formula & space group & method & speed of sound (shear waves, polycrystal) [km s⁻¹] & elastic Debye temperature θD [K] \\
\hline
orthorhombic Si4GeSn3 & No. 25 & HSE06 hybrid DFT & 3.217 & 360.7 \\
monoclinic Tl2Ti2O7 & No. 12 & DFT (PBEsol) & 2.177 & 299.6 \\
Hg3ZnSeSTe2 & Amm2 & DFT (PBEsol) & 1.444 & 157.6 \\
tetragonal MnCo2Ga3 & No. 123 & DFT (PBEsol) & 2.983 & 435.1 \\
tetragonal MnCo5P & No. 123 & DFT (PBEsol) & 4.134 & 624.3 \\
tetragonal Cd2SnPbBi4 & No. 82 & PET-OMAD-S (machine-learned potential) & 1.107 & 110.4 \\
monoclinic InB3P2As2 & No. 8 & r2SCAN meta-GGA & 4.266 & 559.3 \\
tetragonal Ti4ZrV3Ge4 & No. 121 & DFT (PBEsol) & 2.682 & 360.8 \\
monoclinic KInSiGeO6 & No. 5 & MACE-MPA-0 (machine-learned potential) & 3.355 & 467.6 \\
monoclinic K3Cu2AgC6 & No. 12 & PET-MAD-S 1.6+D3(BJ) (machine-learned potential) & 2.509 & 296.3 \\
monoclinic CuGaSeS & No. 9 & PET-OMat-S (machine-learned potential) & 2.526 & 305.5 \\
orthorhombic Ga2Al2N3P & No. 25 & DFT (PBEsol) & 4.410 & 624.5 \\